Simulation summary

Formula, Symmetry, System, experiment, Functional, Remark, Result
ordered PbS0.2Te0.8, "R-3m, rhombohedral", -, -, DFT (PBEsol), without LO-TO splitting, maximum zone-center phonon frequency (no LO-TO splitting) 181 cm-1
HfTiAg2, P4mm, -, -, RPA@r²SCAN, -, heat of formation -0.06 eV per atom
Mo3S5Se, R3, -, -, r²SCAN+SOC, -, electron effective mass 0.75 m0
SrMg2Sb2O8, "R-3, rhombohedral", -, -, hybrid DFT (HSE06), -, computed direct band gap 3.836 eV; m_h* (harmonic average over directions) 2.614 m0
AuSbS2, "Pnma, orthorhombic", -, -, rVV10, -, heat of formation -0.15 eV per atom
Li2CdSiTe4, I-42m, -, -, DFT (PBEsol), -, G_H 10.40 GPa; Young's modulus (Voigt–Reuss–Hill average) 27.94 GPa; single-crystal elastic constant C11 43.33 GPa; single-crystal elastic constant C12 29.41 GPa; single-crystal elastic constant C13 22.59 GPa
Ba2SrPbTe2S2, "P2/m, monoclinic", -, -, AM05, doubtful, m_h* (harmonic average over directions) 0.540 m0
Ti5Pd, "Cmmm, orthorhombic", +2% uniaxial strain along [100], -, MEAM (force field), without LO-TO splitting, maximum zone-center phonon frequency (no LO-TO splitting) 381 cm-1
In3GaAlP5, R3m, on the lattice of In3GaAlAs5, -, SOGGA11-X, -, computed direct band gap 2.715 eV
BeMg3Te3S, "Cm, monoclinic", -, -, hybrid DFT (HSE06), -, computed band gap 2.93 eV
MoRuNi2, "C2/m, monoclinic", -, -, DFT (r2SCAN), -, N(E) within ~0.4 eV of E_F 0.898 states/eV per atom; frequency of the highest optical mode at Γ in the computed cell 252.3 cm-1
SrOCl, "C2/m, monoclinic", -, -, rVV10, doubtful, m_h* (harmonic average over directions) 5.199 m0
Au2TiAl, "P4/mmm, tetragonal", -, -, DFT (PBEsol), -, magnetic moment 0.14 μB per atom
LaScO3 (lanthanum scandate), "P-6m2, hexagonal", -, -, PET-MAD-S 1.6 (machine-learned potential), without LO-TO splitting, maximum zone-center phonon frequency (no LO-TO splitting) 691 cm-1
In4NPAs2, P-42m, -, -, DFT (r2SCAN), -, heat of formation -0.18 eV per atom
Fe9AlZn2, P-3m1, -, -, DFT (PBEsol), -, cell volume per atom 11.5 Å^3/atom
Au, Fm-3m, -1.5% uniaxial strain along [001], "unstrained Au (Fm-3m): plasma energy 8.83 eV (optical constants), plasma energy 8.89 eV (Drude fit to optical data), plasma energy 9 eV (approximate, Drude plasma energy)", WC, -, "N(E) within ~0.2 eV of E_F 0.287 states/eV per atom; average v_F 13.27 10⁵ m/s; direction-averaged Drude plasma frequency 8.872 eV; bare in-plane plasma frequency ω_p,ab 8.885 eV; free-carrier plasma energy in the c direction 8.845 eV; product of resistivity and electron mean free path, averaged over directions 8.392 10⁻¹⁶ Ω m²"
In4AlGaN6, "Pm, monoclinic", -, -, DD-r²SCANH, -, computed direct band gap 1.450 eV
BaCaAsF, "P4/nmm, tetragonal", -, -, hybrid DFT (HSE06), -, a 4.747 angstrom; cell length c 9.590 angstrom; density 4.169 g cm⁻³; mean distance to the closest neighbouring atom 2.805 angstrom
Sr2MgH6, P-3m1, -, -, PBEsol+D3(BJ), -, cell volume per atom 11.3 Å^3/atom
Sr3Ag2Sn2P4, "P-3m1, trigonal", on the lattice of Sr3Ag2Zn2P4, -, hybrid DFT (HSE06), -, computed band gap 0.00 eV
ordered Zn0.5Cd0.5Se, "Cm, monoclinic", at 1 GPa, -, DFT (PBEsol), -, cell volume per atom 24.7 Å^3/atom
BaMgOPo, "P6_3mc, hexagonal", +3% biaxial strain in the (0001) plane, -, DFT (r2SCAN), -, lowest zone-center optical phonon frequency (negative if imaginary) 38.12 cm-1
AgAl5, "P-62m, hexagonal", -, -, DFT (LDA), -, cell volume per atom 16.1 Å^3/atom